Calculated properties

crystal & space group & functional & result \\
\hline
NbZrC2 & P4/mmm & r²SCAN & density of states within about 0.2 eV of the Fermi level 0.288 states/eV per atom; mean Fermi velocity 7.238 10⁵ m/s \\
Ni$_3$Ru$_3$ZrSc & P$\bar{4}$m2 & LDA & density of states within about 0.2 eV of the Fermi level 0.982 states/eV per atom \\